compound  symmetry  case  functional  result
Si  Fd-3m  ordered alloy with C on 1 of 8 Si sites, neutral Si7C cell of symmetry P-43m, in tension along [111], other stresses relaxed  r2SCAN  volume change (at 12.5% tensile strain) 9.2 %; volume change (at 13.1% tensile strain) 9.8 %; volume change (at 13.8% tensile strain) 10.4 %; volume change (at 15% tensile strain) 11.8 %
GaN  P63mc  wurtzite structure, in shear on (10-10) along [-12-10], other stresses relaxed  r2SCAN  volume change (at 21% shear strain) -1.3 %; volume change (at 24.5% shear strain) -1.9 %; volume change (at 28% shear strain) -2.6 %; volume change (at 31.5% shear strain) -3.6 %